Computed values

At the DFT (r2SCAN) level, an O atom (bonded to 1 In, 1 Ga and 2 Zn; 2.74 Å from the defect) at an O vacancy (charge +2; the missing O was bonded to 1 In and 3 Zn; nearest metals Zn at 2.0 Å, Zn at 2.1 Å, In at 2.3 Å, Zn at 2.6 Å and In at 3.2 Å) in amorphous InGaZnO4 (remark: such values missed their lab check; a learned potential made the glass) shows a nuclear quadrupole coupling constant C_Q of ¹⁷O of -1.85 MHz and a quadrupolar asymmetry of 0.79.